First-principles data

Cu2InBS4 [I-4]
functional: r2SCAN meta-GGA
phonon free energy Fph(50 K): 48 meV atom⁻¹
phonon free energy Fph(100 K): 45 meV atom⁻¹
phonon free energy Fph(200 K): 30 meV atom⁻¹
phonon free energy Fph(298 K): 6 meV atom⁻¹
phonon free energy Fph(600 K): -107 meV atom⁻¹
phonon free energy Fph(1000 K): -314 meV atom⁻¹

RbEu3F10 [Fm-3m]
functional: r2SCAN meta-GGA
phonon free energy Fph(50 K): 41 meV atom⁻¹
phonon free energy Fph(100 K): 38 meV atom⁻¹
phonon free energy Fph(200 K): 23 meV atom⁻¹
phonon free energy Fph(298 K): -2 meV atom⁻¹
phonon free energy Fph(600 K): -120 meV atom⁻¹
phonon free energy Fph(1000 K): -334 meV atom⁻¹

Mo2FeB2 (molybdenum iron boride) [P4/mbm]
functional: r2SCAN meta-GGA
phonon free energy Fph(50 K): 67 meV atom⁻¹
phonon free energy Fph(100 K): 66 meV atom⁻¹
phonon free energy Fph(200 K): 58 meV atom⁻¹
phonon free energy Fph(298 K): 44 meV atom⁻¹
phonon free energy Fph(600 K): -38 meV atom⁻¹
phonon free energy Fph(1000 K): -201 meV atom⁻¹

CaGa4O7 [C2/c]
functional: r2SCAN meta-GGA
phonon free energy Fph(50 K): 70 meV atom⁻¹
phonon free energy Fph(100 K): 68 meV atom⁻¹
phonon free energy Fph(200 K): 58 meV atom⁻¹
phonon free energy Fph(298 K): 42 meV atom⁻¹
phonon free energy Fph(600 K): -45 meV atom⁻¹
phonon free energy Fph(1000 K): -214 meV atom⁻¹